First-principles data

DFT-LDA run on Mo₂TaSi₃ [Amm2] finished: density of states within about 0.2 eV of the Fermi level = 0.522 states/eV per atom